DFT results

Within DFT (r2SCAN), Sn3Si2Ge5 in R3m is found to have a ΔEf of 0.09 eV per atom. Within PBE+D3(BJ), AgBaAs in P63/mmc, hexagonal is found to have a C44 of 30.42 GPa, a VRH Poisson's ratio of 0.227, a polycrystalline P-wave velocity of 3.806 km/s, a shear sound speed (polycrystalline) of 2.263 km/s and a Debye temperature derived from elastic moduli of 247.0 K.